DFT results

formula  symmetry  system  theory  vacancy-induced change in total magnetic moment [μ_B]
defect chalcopyrite cadmium indium telluride  -  neutral tellurium vacancy (V_{Te})  r2SCAN+rVV10  0.00
ordered Mg0.75Cd0.25Se  P-43m  neutral magnesium vacancy (V_{Mg})  r2SCAN+rVV10  0.00
InCuGeS4  I-4  neutral sulfur vacancy (V_{S})  r2SCAN meta-GGA  0.00
copper germanium telluride  Imm2  neutral copper vacancy (V_{Cu})  r2SCAN meta-GGA  0.00
ScBiSe3  Pnma  neutral bismuth vacancy (V_{Bi})  r2SCAN+rVV10  1
VCa2O4  Pbam  neutral vanadium vacancy (Vac_{V})  r2SCAN+U  -5
Mg3ZnTe4  I-42m  neutral Mg vacancy  r2SCAN meta-GGA  0.00
ScY5N6  C2/m  neutral nitrogen vacancy (V_{N})  r2SCAN meta-GGA  0.00
CdCu2SiTeSe3  Cm  neutral selenium vacancy (V_{Se})  r2SCAN+rVV10  0.00
Ga4Au4Ba3  Immm  neutral gallium vacancy (V_{Ga})  r2SCAN meta-GGA  0.00
trirutile WV2O6  -  neutral oxygen vacancy (Vac_{O})  r2SCAN meta-GGA  0.00
AlZn2AgTe4  I-4  neutral silver vacancy (V_{Ag})  r2SCAN+rVV10  0.00
Zr3TaN2  Cmcm  neutral N vacancy  r2SCAN meta-GGA  0.00
AlCdCuTe3  Cm  neutral cadmium vacancy (V_{Cd})  r2SCAN+rVV10  0.00
Ti5Fe11O24  P1  neutral oxygen vacancy (V_{O})  r2SCAN meta-GGA  2
AuLaSrSi3  Fmmm  neutral gold vacancy (V_{Au})  r2SCAN meta-GGA  0.00